DFT results

RPBE gives the (001) surface of Th3As5S [C2/m] a RPBE adsorption energy of OH of -0.12 eV and a RPBE ΔΔE_ads (H − OH) of 0.11 eV.

RPBE gives the (114) surface of YPd2In [I4/mmm] (slab: large) a RPBE adsorption energy of OH of -1.20 eV.

RPBE gives the (001) surface of YFe2B2 [I4/mmm] a RPBE adsorption energy of OH of -1.95 eV, a DFT (RPBE) adsorption energy for Cl* of -2.94 eV and a RPBE ΔΔE_ads (Cl − OH) of -0.98 eV.

RPBE gives the tetragonal Au2 Rh2 Zn3 (001) surface [I4/mmm] a RPBE adsorption energy of OH of 0.93 eV.